Computed values

## manganese sulfide (MnS) (space group #36), [100] axis strained uniaxially by -1.5%
PBE results
largest local spin magnetic moment μ_spin: 4.029 μ_B
E_strained − E_unstrained: 0.825 meV per atom
tension-positive uniaxial stress: -0.786 GPa
observed: unstrained MnS (α, Fm-3m): ordered moment = 5 μB (for Mn, low temperature, neutron diffraction)